First-principles data

r²SCAN+SOC predicts that TiTaN2 (No. 164) (remark: doubtful: it includes the strain energy of another functional's geometry) has a formation energy of -1.35 eV/atom.